DFT results

Formula; Symmetry; System; Method; Result
epsilon-tantalum nitride; P-62m; (10-10)-oriented surface; r²SCAN; specific surface energy 3.3 J/m²
orthorhombic Sr10Fe10O29; Pmmm; -; r2SCAN+U; B0 155 GPa
ilmenite CdSnO3; R-3; (0001) surface; r²SCAN; specific surface energy 0.7 J/m²
monoclinic SrRh3As2; C2/m; -; G₀W₀@r2SCAN; "G0W0 electron lifetime at 2 eV 6.2 fs; inelastic mean free path of electrons at 2 eV from one-shot GW 2.28 nm; inelastic mean free path of electrons at 5 eV from one-shot GW 0.9 nm; inelastic lifetime τ of 2 eV holes in the G0W0 approximation 3.9 fs; hole λ_inel (2 eV, G₀W₀) 0.5 nm"
GaAlSbAs; R3m; -; r2SCAN+rVV10, harmonic; "r2SCAN frequency of the softest cell-doubling mode (imaginary shown as negative) 45 cm-1; highest zone-centre mode frequency from r²SCAN, neglecting LO–TO splitting 364 cm-1; minimum optical phonon frequency at q = 0 (r2SCAN, imaginary given as negative) 55 cm-1; centre of gravity of the r²SCAN vibrational density of states 190 cm-1; zero-point energy (r2SCAN) 35.3 meV per atom; upper-to-lower edge frequency ratio of the lowest phonon band gap (r2SCAN, 1 if no gap) 1.37"
W4Ni2C; Fd-3m; -; r²SCAN; "second-highest principal plasma energy divided by the highest 1; solar absorptance of a flat surface 42 %; light transmittance τv of a layer of thickness 200 nm under daylight illumination 0.00 %; localized surface plasmon resonance quality factor −ε1/ε2 at 555 nm 0.00; reflectance R at λ = 555 nm 56 %; reflectance contrast between polarisations at 555 nm 0 points"
orthorhombic BaCaSn; Pnma; temperature: 900, bands: hse06, carriers: electrons, doping: 19; strained cells' levels (r2SCAN, without spin-orbit coupling); deformation potential constant E1 for electrons 2.8 eV
orthorhombic titanium(III) oxyfluoride (TiOF); Pmn21; -; rev-vdW-DF2; formation energy from the elements -3.2 eV/atom
monoclinic Tl4As2O7; C2/c; -; r2SCAN+rVV10; V/N 18 A^3/atom
monoclinic V5C2; C2/m; (13-1)-oriented surface; r²SCAN; workfunction 3.7 eV
triclinic BaSi7P10; P1; -; r²SCAN; "density ρ 2.88 g/cm^3; energy above the convex hull of competing phases -41 meV per atom; cohesive energy (E_coh) 4.19 eV/atom"
hexagonal V2GaN; P63/mmc; -; r²SCAN; "largest atomic magnetic moment 0.83 Bohr magnetons; magnetic polarization J 0.00 T; Fermi-level spin polarization magnitude 0.00 %; energy advantage of parallel spin alignment over the best alternative arrangement -12 meV per magnetic atom"